Calculations on the metal atom (of those within 4 Å) whose 1s level changes most at interstitial H (charge +1) in amorphous In-Zn oxide (In:Zn = 1:5) with LAK ΔSCF on r2SCAN geometries (remark: not checked against measurements; a learned potential made the glass; without the cell's charged background, about 0.2 eV higher per unit of positive charge; most sites include a lasting rearrangement of the glass) yield a core-level Zn 2p binding-energy shift (relative to its element's mean in the defect-free film, mean over 7 sites where that is Zn) of 0.14 eV, a core-level Zn 2p binding-energy shift (relative to its element's mean in the defect-free film, lowest of 7 sites where that is Zn) of -0.10 eV and a core-level Zn 2p binding-energy shift (relative to its element's mean in the defect-free film, highest of 7 sites where that is Zn) of 0.57 eV.

Calculations on a Zn atom (neighbours O at 1.88, 2.00 and 2.01 Å; H at 1.65 Å; nearest metal Zn at 2.70 Å; 1.65 Å from the defect) at interstitial H (charge -1; as H on metal; nearest metals Zn at 1.6 Å, In at 1.9 Å, Zn at 2.7 Å, Zn at 2.8 Å and Zn at 2.8 Å) in amorphous InZnO_x (In/Zn = 1/2) with r2SCAN ΔSCF (remark: not checked against measurements; a learned potential made the glass; the structure isn't a minimum in HSE06; usually not the lowest form at this charge; without the cell's charged background, about 0.2 eV higher per unit of positive charge) yield a core-level Zn 2p binding-energy shift (relative to its element's mean in the defect-free film) of 0.29 eV.